DFT results

compound; space group; system; method; average nearest-neighbor distance ⟨dNN⟩ [Å]; film thickness measured between the outermost atomic centers [Å]; minimum nearest-neighbour distance [Å]
cubic Zr3Cd; Pm-3m, #221; (111) slab, 5.1 Å film; GGA-PBEsol; 2.981; 2.593; 2.960